DFT results

When a nickel-for-silicon substitution (Ni<sub>Si</sub>) (site 3 of 3) in ordered PdGe<sub>0.25</sub>Si<sub>0.75</sub> (space group Pm, #6) (1 out of 12) is calculated with HSEsol (remark: doubtful: the average over energy may be far from the value at the Fermi level itself, and can even change the other way), the density of states N(E) averaged over approximately E<sub>F</sub> ± 0.4 eV is 0.203 states/eV per atom. We ran DFT-PBEsol on Ti<sub>2</sub>SnN (space group P6<sub>3</sub>/mmc, #194) and found that its density of states N(E) averaged over approximately E<sub>F</sub> ± 0.4 eV is 0.644 states/eV per atom. We ran DFT-PBEsol on a neutral vacancy on the carbon sublattice (V<sub>C</sub>) (next to 2 Nb and 4 Ta) in HfTa<sub>4</sub>Nb<sub>2</sub>C<sub>7</sub> (space group C2/m, #12) (simulation box of 28 atoms) and found that its density of states N(E) averaged over approximately E<sub>F</sub> ± 0.4 eV is 0.333 states/eV per atom. We ran LAK on ordered Si<sub>0.5</sub>Sn<sub>0.5</sub> (space group Cm, #8) and found that its density of states N(E) averaged over approximately E<sub>F</sub> ± 0.4 eV is 0.046 states/eV per atom. When neutral interstitial manganese (Mn<sub>i</sub>) in YMnSi (space group Pnma, #62) (simulation box of 24 atoms) is calculated with r²SCAN+rVV10, the density of states N(E) averaged over approximately E<sub>F</sub> ± 0.4 eV is 0.586 states/eV per atom, the electron spin polarization in an energy window around E<sub>F</sub> is -7.12 %, the total spin moment per cell is 3.988 Bohr magnetons and the maximum local spin moment is 3.824 Bohr magnetons. When an iron-for-rhodium substitution (Fe<sub>Rh</sub>) in TaRhCu<sub>4</sub> (space group F-43m, #216) (1 out of 4) is calculated with hybrid DFT (HSE06), the density of states N(E) averaged over approximately E<sub>F</sub> ± 0.4 eV is 0.324 states/eV per atom, the electron spin polarization in an energy window around E<sub>F</sub> is -15.67 %, the total spin moment per cell is 1.372 Bohr magnetons and the maximum local spin moment is 3.117 Bohr magnetons. When a neutral Hf vacancy in HfRh4Zn2Ga (space group P4/mmm) (32-atom cell) is calculated with vdW-DF2, the density of states N(E) averaged over approximately E<sub>F</sub> ± 0.4 eV is 0.396 states/eV per atom. We ran hybrid DFT (HSE06) on a neutral vacancy on the calcium sublattice (V<sub>Ca</sub>) in CaLaAl<sub>2</sub>Si<sub>2</sub> (space group P-3m1, #164) (simulation box of 24 atoms) and found that its density of states N(E) averaged over approximately E<sub>F</sub> ± 0.4 eV is 0.366 states/eV per atom. When FeSi2 (space group P4/mmm) is calculated with OFR2, the density of states N(E) averaged over approximately E<sub>F</sub> ± 0.4 eV is 0.405 states/eV per atom. We ran BEEF-vdW on a bismuth-for-arsenic substitution (Bi<sub>As</sub>) in famatinite-type Cu<sub>3</sub>AsSe<sub>4</sub> (1 out of 4) and found that its density of states N(E) averaged over approximately E<sub>F</sub> ± 0.4 eV is 0.537 states/eV per atom. We ran HISS on a neutral Ni interstitial in Ni2In2Bi (space group P3m1) (30-atom cell) and found that its density of states N(E) averaged over approximately E<sub>F</sub> ± 0.4 eV is 0.322 states/eV per atom. We ran HISS on Au substituting for Co in FeCoHfSi2 (space group I-4m2) (1 in 5) and found that its density of states N(E) averaged over approximately E<sub>F</sub> ± 0.4 eV is 0.239 states/eV per atom.